Calculated properties

harmonic transition-state theory on rev-vdW-DF2 predicts that the reaction Rh(C2H4)2(Cp)* → Rh(cyclo[CCHCHCHCH])(C2H4)2* + H* on Rh(211) (remark: this method missed its lab check on barriers; the barrier may be far too high, as the path may not begin at the reactant's lowest pose; only an estimate, as no saddle converged) has a log₁₀ of the forward rate constant k$_f$ (s⁻¹) at 200 °C of 10.7, a log₁₀ of the forward rate constant k$_f$ (s⁻¹) at 300 °C of 11.3, a log₁₀ of the forward rate constant k$_f$ (s⁻¹) at 400 °C of 11.7, a log10 of the reverse rate coefficient in s⁻¹ per surface site at 300 °C, for unit coverages of the reacting species of -2.8 and a log10 of the probability of reaction per surface impingement from the gas at 300 °C of 0.0.
HISS predicts that interstitial Ge in zinc-blende SiGe (F-43m) (an ordered alloy, net spin 1 μB at charge +1 and 0 μB at charge 0, in a metastable form at charge +1) (remark: one charge is never the lowest (negative U); the same atoms are lower as another defect; such values missed their lab check) has a classical (Franck-Condon) emission energy for radiative electron capture at charge +1 of 0.62 eV and a vertical valence-band-to-defect transition energy, initial charge +1 of 0.73 eV.